Computed values

- calcium niobium oxynitride (Pmc21, No. 26): r2SCAN's harmonic phonons zero-point renormalization of the band gap at fixed lattice parameters (r2SCAN phonons) -406 meV, phonon-induced bandgap shift ΔEg at room temperature (r2SCAN phonons, no thermal expansion) -495 meV
- perovskite barium tin oxide: r2SCAN's harmonic phonons zero-point renormalization of the band gap at fixed lattice parameters (r2SCAN phonons) -255 meV, phonon-induced bandgap shift ΔEg at room temperature (r2SCAN phonons, no thermal expansion) -270 meV